r²SCAN predicts that IrMn₃ (Cmcm) has a mean Bader charge (Mn) of 0.52 e and a mean Bader charge (Ir) of -1.57 e. r²SCAN predicts that Sr4Pt2Ga3 (C2/m) has a mean Bader charge (Sr) of 1.20 e, a mean Bader charge (Pt) of -1.62 e and a mean Bader charge (Ga) of -0.53 e. r²SCAN predicts that In₉Mg₂Ca (P4/mmm) has a mean Bader charge (Ca) of 1.31 e, a mean Bader charge (Mg) of 1.46 e and a mean Bader charge (In) of -0.47 e. r2SCAN+rVV10 predicts that C₈H₈K₂O₈Zn (C2/c) has a mean Bader charge (K) of 0.89 e, a mean Bader charge (Zn) of 1.37 e, a mean Bader charge (H) of 0.05 e, a mean Bader charge (C) of 0.85 e and a mean Bader charge (O) of -1.29 e.